Simulation summary

At the r2SCAN meta-GGA level, InGa (Pm-3m) shows a formation enthalpy of 0.12 eV per atom.